{"compound": "a-InGaZnO4 at a low density of 5.53 g/cm³", "system": "O atom (neighbours Ga at 1.85 Å (which has 4 O), Zn at 1.86 Å (2 O), Ga at 1.87 Å (4 O); 3.16 Å from the defect) at an O vacancy (charge +1; the missing O was bonded to 2 Ga and 2 Zn; nearest metals Zn at 1.8 Å, Ga at 2.1 Å, Ga at 2.4 Å, Zn at 2.6 Å and Ga at 3.1 Å)", "method": "LAK on r2SCAN geometries", "remark": "not checked against measurements; a learned potential made the glass; this form is never the stable one in HSE06", "¹⁷O isotropic hyperfine coupling constant [MHz]": -76.0, "smallest-magnitude principal value of the ¹⁷O hyperfine tensor [MHz]": -58.0, "¹⁷O hyperfine tensor eigenvalue of second-largest magnitude [MHz]": -58.0, "¹⁷O HFC tensor principal value of greatest magnitude [MHz]": -112}
{"compound": "α-cristobalite SiO2(101) with 4.9 single silanols per nm²", "system": "Si atom (in C4H12NO3Si; bonded to N and 2 C, and to O of the surface) of the adsorbed product of the step O-SiMe2(NMe2)* + O3 → O-SiMe(NMe2)(CH2-OOOH)* (earlier: SiMe2(NMe2)2 binds at O-H and loses NMe2 as HNMe2), coverage 0.61 per nm²", "method": "r2SCAN ΔSCF on r2SCAN+rVV10 geometries", "remark": "not checked against measurements; the product may have lower forms", "Si 2p3/2 binding energy shift with respect to Si bound to 2 N and 2 C in gas-phase bis(dimethylamino)dimethylsilane [eV]": 1.26, "initial-state part of the Si 2p3/2 shift (relative to Si bonded to 2 N and 2 C in gaseous SiMe2(NMe2)2) [eV]": 1.78, "final-state (screening) part of the Si 2p3/2 shift (relative to Si bonded to 2 N and 2 C in gaseous SiMe2(NMe2)2) [eV]": -0.52}
{"compound": "amorphous Na2Si2O5", "system": "reaction Si-O + H2O → Si-OH + H-O of one molecule with one Si-O bond, at one 1.67 Å bond picked for a low product, with the attacked Si bonded to 4 O, and the leaving O to 2 Si and 1 Na at angles of 92° and 150° to the bond", "method": "rev-vdW-DF2 on r2SCAN+rVV10 geometries", "remark": "not checked against measurements; a learned potential made the glass; other bonds change too; the search is unsure in glasses with a metal", "relative energy ΔE of the reactant complex (free gas + empty glass = 0) [eV]": 0.04}
{"compound": "one Y adatom on free-standing graphene with a H-saturated four-atom hole (one C and its three neighbours removed), one H per each of 6 edge atoms", "system": "at the relaxed adatom position", "method": "r2SCAN+rVV10", "atoms-in-molecules (AIM) charge on Y [e]": 1.52, "Hirshfeld atomic spin moment, Y [μ_B]": 0.70, "total spin magnetic moment [μ_B]": 1, "minimum Y–H distance [Å]": 2.28, "minimum Y–C distance [Å]": 2.53}
{"compound": "bare Ru(0001) surface", "system": "reaction [C6H15O3Si]* + Hf(NMe2)4 → NMe2* + [C6H15O3Si]Hf(NMe2)3* (Hf(NMe2)4 = tetrakis(dimethylamido)hafnium) at a full inhibitor layer of trimethoxy(propyl)silane (bound by Si(nPr)(OMe)3 → SiC6H15O3* + ½ H2; 1.9 per nm²), lateral cell area: 1.57 nm²", "method": "optB88-vdW//r2SCAN+rVV10", "remark": "not checked against measurements; an unconfirmed saddle", "apparent activation energy relative to the separated reactants [eV]": 1.07, "reaction barrier from the adsorbed state [eV]": 2.03}
{"compound": "the reaction Mo(NH2)F2* + H* → Mo(NH2)F* + HF* on Mo/N-terminated β-Mo2N(001)", "method": "rev-vdW-DF2", "remark": "this method puts whole depositions too far uphill", "ΔE_rxn (species adsorbed separately) [eV]": 1.48}
{"compound": "atomic F adsorbate on dimer-reconstructed Ge(100)-(2×1) carrying one H per dimer atom", "system": "θ = 0.78 nm⁻²", "method": "r2SCAN+rVV10", "remark": "a bond of the surface opens", "total Bader charge summed over the adsorbate atoms, net of nuclear charge [e]": -0.76, "change in vacuum level on adsorption [eV]": 0.10, "unsigned net spin moment of the adsorbate by Hirshfeld population analysis [μ_B]": 0.01}
{"compound": "fluorinated anatase TiO2(101), with 10.3 F per nm²", "system": "reaction Ti* + 4 F* + Sn(acac)2(g) → Ti vacancy + TiF3(acac)(g) + SnF(acac)(g) at a top Ti atom (originally bonded to 4 O and 2 F), 1.16 nm² cell", "method": "RPBE//r2SCAN+rVV10", "remark": "r2SCAN+rVV10 missed its lab check on which materials etch", "overall energy of reaction per atom etched [eV]": 0.92}
{"compound": "tetragonal (P42/nmc) ZrO2 with Al on 6.25% of the cation sites and compensating vacancies on 1.56% of the O sites", "system": "clamped to the polar phase's (111) plane at -2% biaxial strain, in its own lowest orientation, one quasi-random Zr30Al2O63 cell", "method": "DFT-PBEsol", "remark": "the same calculation in r2SCAN+rVV10 missed its lab check", "energy relative to the antipolar Pbca film [meV per formula unit]": -22.4}
{"compound": "Ir(hfac)(CO)2 adsorbed on Ir(111)", "system": "hfac: hexafluoroacetylacetonate", "method": "rev-vdW-DF2", "zero-point energy change on adsorption (ΔZPE) [eV]": -0.08, "q_Bader(ads) [e]": -0.62, "work function change upon adsorption at one adsorbate per 1.61 nm² [eV]": 0.28, "top harmonic vibrational frequency of the adsorbed species [cm⁻¹]": 3047}
{"compound": "methylated silica glass (SiCOH) with three Si atoms for every two methyl groups (simulation cell Si27C18O45H54)", "system": "reaction Si-CH3 + H2O → Si-OH + CH4 of one molecule with one Si-CH3 bond, at one 1.83 Å bond picked for a low transition state, with the attacked Si bonded to 3 O and 1 C, and the leaving C to 3 H and 1 Si at angles of 111°, 111° and 111° to the bond, before the molecule comes", "method": "r2SCAN+rVV10", "remark": "the glass is a bond-switching model", "Bader effective charge of the Si being attacked [e]": 3.15, "Bader effective charge of the departing C atom [e]": -0.69}
{"compound": "polar orthorhombic (Pca21) Hf0.5Zr0.5O2 with Zn on 3.12% of the cation sites and compensating vacancies on 1.56% of the O sites", "system": "(001) film at +2% biaxial strain, one quasi-random Zr16Hf15ZnO63 cell", "method": "r2SCAN+rVV10", "crystal volume per cation-sublattice site [Å³]": 34.48, "average polar distortion amplitude per anion, measured from the fluorite positions [Å]": 0.248, "mean in-plane stress (tensile positive) [GPa]": 7.9}
{"compound": "WCl5···Si(OH)(OSiH3)3 reactant complex on the gas-phase pathway to W(OH)Cl4 + SiCl(OSiH3)3", "system": "doublet; second reactant: a molecular model of a lone silanol; surface modeled: silica", "method": "ωB97X-D3(BJ)", "W-Cl bond length (bond that breaks during the reaction) [Å]": 2.34, "Mayer bond order of the W–Cl bond broken in the reaction": 0.95, "Si-O bond length (bond that breaks during the reaction) [Å]": 1.69, "Mayer bond order of the Si–O bond broken in the reaction": 0.95, "W-O bond distance (bond that forms during the reaction) [Å]": 2.18, "Mayer bond index of the W-O bond that the reaction creates": 0.39}
{"compound": "gas-phase dissociation MoO2EtCl⁺ → Mo(O)EtCl⁺ + O", "method": "ωB97M-V//ωB97X-D3(BJ)", "remark": "not checked against measurements", "ΔE_diss(0 K) [eV]": 3.85}
{"compound": "gaseous ZnFCl⁻", "system": "doublet, anion of: chlorofluorozinc", "method": "ωB97X-D3(BJ)", "ZPVE [eV]": 0.055}
{"compound": "hexagonal Hf6CoBi2", "space_group": "P-62m", "system": "r2SCAN-relaxed structure", "method": "HSE06 + Boltzmann transport with a constant mean free path", "remark": "not checked against measurements", "transverse orbital magnetoresistance Δρ/ρ at Bλ = 100 T nm (averaged over three axes) [%]": 0.66, "transverse orbital magnetoresistance Δρ/ρ at Bλ = 1000 T nm (averaged over three axes) [%]": 26, "three-axis-averaged longitudinal orbital magnetoresistance at Bλ = 100 T·nm [%]": 0.42, "three-axis-averaged longitudinal orbital magnetoresistance at Bλ = 1000 T·nm [%]": 19}